Computed values

crystal  case  theory  remark  nitrogen 1s core-electron binding energy minus its value at the same site in the defect-free lattice [eV]  N 1s core-level binding energy shift relative to the average over N sites in the perfect crystal [eV]
beta-Si₃N₄  (O_N + Hf_Si) complex, charge +1, on the N site with 3 Si at 1.73 Å, atom: N with 2 Si at 1.70 to 1.71 Å and 1 Hf at 1.97 Å, 2.0 Å from the defect  HSE06 ΔSCF on r²SCAN geometries  such values missed their lab check  -0.21  -0.11